Simulation summary

Crystal	Space group	Case	Theory	Remark	Result
Hf2ZrSe6	P-31m	-	HSE06@PBE	-	theoretical band gap 1.0 eV
Zr4CoAu	I422	neutral Zr-on-Co antisite, 24-atom cell, from the pure elements	PET-OMat-S (machine-learned potential)	-	formation energy 1.2 eV
NbS2 (niobium disulfide)	-	2D sheet	DFT (PBE)	-	lattice constant a 3.341 Å; mean distance to the nearest neighbour 2.483 Å; height between the outermost atoms 3.126 Å; mean distance from Nb to its 6 nearest neighbours 2.483 Å
CdHg2Te6Zn3	P3m1	neutral mercury vacancy defect (site 1 of 2), 36 atoms/cell	DFT-LDA	-	mean outward shift of the defect site's first shell of neighbours -0.388 Å; largest shift of a host atom 0.412 Å
NaCl-type thallium bromide	-	(110) surface plane, 9.3-Å-thick slab	HSE06@PBE	-	ionization potential 5.9 eV
N3TiZr2	P-3m1	fluorine atom occupying a nitrogen lattice site (next to 3 Ti and 3 Zr), 16.7% F doping	DFT (PBEsol)	-	mean distance from the doped site to its 6 nearest neighbours 2.503 Å
C5Hf2Ta3	Immm	neutral tantalum vacancy defect (site 2 of 2), 30 atoms/cell	DFT (PBE)	-	density of states within about 0.4 eV of the Fermi level 0.209 states/eV per atom
PSbSrZn2	P3m1	-	DFT (PBEsol)	-	density of states within about 0.4 eV of the Fermi level 0.080 states/eV per atom
BrCY	C2/m	2D sheet, 2 layers thick	r²SCAN+rVV10	-	density of states within about 0.2 eV of the Fermi level 0.252 states/eV per atom
Ta3Mo2	Fmmm	(010) surface, 6.9 Å film	BLYP	-	density of states within about 0.2 eV of the Fermi level 1.135 states/eV per atom
Hg2STe2Zn	Imm2	(010) surface plane, 8.8-Å-thick slab	HSE06 hybrid DFT	-	ionization potential 5.3 eV
GeO8Si3	P3m1	-	DFT (PBEsol)	doubtful: the cell and its end members may not have kept one structure	energy of mixing from SiO2 and GeO2 in the P63/mmc structure 11.21 meV/atom